Calculated properties

Compound & Symmetry & System & Functional & Remark & Result \\
\hline
AgBRh$_{4}$Sc$_{2}$Zn & I4mm & - & HISS & - & volume 14.4 Å³/atom \\
Nb3C2 & P4/mbm & - & LAK & - & density of states within about 0.4 eV of the Fermi level 0.433 states/eV per atom \\
C$_{3}$Mo$_{2}$Ta$_{2}$(001) slab & C2/m & 15.6 Å film & r²SCAN & - & density of states within about 0.2 eV of the Fermi level 0.386 states/eV per atom \\
B$_{2}$BaBe$_{2}$F$_{2}$O$_{6}$Zn & P-3 & N$_\text{O}$, 16.7% N & r2SCAN+D3(BJ)-ATM & - & net spin moment of the cell 1 μB; largest spin moment on one atom 0.500 μB \\
NbO$_{8}$Sc$_{2}$Ta & C2 & v$_\text{Sc}^{0}$ (site 1 of 2), 24-atom cell, from the pure elements & LDA & doubtful: it includes the strain energy of another functional's geometry & formation energy 15.21 eV \\
CoRh & - & (110) film, about 9 Å thick ({100} on the underlying cubic axes) & MS-B86bl & - & magnetic moment 1.41 μB/atom \\
Mo$_{2}$Ta$_{2}$W(010) slab & Fmm2 & 4.6 Å film & PBEsol & - & density of states within about 0.2 eV of the Fermi level 1.221 states/eV per atom \\
CoMoNi$_{2}$Si$_{5}$(100) slab & I-4m2 & 5.6 Å film & LDA & - & density of states within about 0.2 eV of the Fermi level 0.741 states/eV per atom \\
Au$_{4}$In$_{3}$Pd$_{2}$ & - & (001) film, about 8 Å thick (on the ordered crystal's own axes) & HSE06 & - & computed band gap 0.00 eV \\
Gd$_{7}$I$_{12}$Ru & R-3 & Br$_\text{I}$ (site 2 of 2), 8.33% Br & r²SCAN & - & net spin moment of the cell 52 μB; largest spin moment on one atom 7.224 μB \\
AlCu$_{12}$Ti$_{3}$ & Fmm2 & - & r²SCAN & - & density of states within about 0.4 eV of the Fermi level 0.470 states/eV per atom; energy of mixing from TiCu3 and AlCu3 in the Pmmn structure 15.61 meV/atom \\
MnIr3 & Pm-3m & - & PBEsol & - & volume 13.5 Å³/atom \\
Au$_{4}$Ge$_{3}$SbSr$_{2}$ & C222 & Ca$_\text{Sr}$, 1 in 6 & PET-OMAD-S (machine-learned potential) & - & substitution energy 0.27 eV \\
NiSi$_{2}$Zr & Cmcm & - & SevenNet-l3i5 (machine-learned potential) & without LO-TO splitting & highest zone-center phonon 490 cm-1 \\
Al$_{9}$Co$_{2}$Y$_{3}$ & Immm & C$_\text{i}^{0}$, 28-atom cell, from the pure elements & rev-vdW-DF2 & doubtful: it includes the strain energy of another functional's geometry & formation energy 0.19 eV \\
BIr$_{4}$Mg$_{2}$Sc$_{2}$(101) slab & I4/mmm & 18.7 Å film & LDA & - & work function 4.26 eV \\
Co$_{2}$SiTi & - & (110) film, about 8 Å thick, with Rh for the outermost Co & SOGGA & - & spin polarisation near the Fermi level 11.60 % \\
cubic titanium carbide & - & Ge$_\text{Ti}$, 1 in 16 & r²SCAN & - & substitution energy 6.24 eV \\
Ca$_{3}$Ga$_{4}$Mg$_{2}$ & C2/m & v$_\text{Ca}^{0}$ (11-fold site), 27-atom cell & HISS & - & density of states within about 0.4 eV of the Fermi level 0.334 states/eV per atom \\
Au$_{4}$PtY$_{5}$(101) slab & P4/mmm & 10.4 Å film & MS-PBEl & doubtful: it includes the strain energy of another functional's geometry & surface energy 1.31 J/m2 \\
MnFe4Ni15 & P4/mmm & - & HSE06 & - & density of states within about 0.4 eV of the Fermi level 0.160 states/eV per atom; spin polarisation near the Fermi level 21.34 %; largest spin moment on one atom 3.973 μB \\
Au$_{4}$HfV(110) slab & P4/mmm & 4.9 Å film & PBEsol & - & density of states within about 0.2 eV of the Fermi level 0.865 states/eV per atom; spin polarisation near the Fermi level 34.34 %; largest spin moment on one atom 1.914 μB \\
BeCd$_{2}$O$_{3}$(110) slab & Cmc2$_{1}$ & 10.0 Å film & PBEsol & - & ionization potential 5.51 eV \\
MoO$_{8}$WZr & Cm & - & PBEsol & - & density 4.528 g/cm³; lattice constant a 9.715 Å; lattice constant b 6.018 Å; β of the conventional cell 99.25 °; mean distance from Mo to its 4 nearest neighbours 1.779 Å \\